First-principles data

[PBE] ordered PbS0.2Se0.8 (I4/mmm), under biaxial strain of -0.75% in the (110) plane: E_strain = 1.390 meV per atom, mean in-plane stress (negative in compression) = -1.017 GPa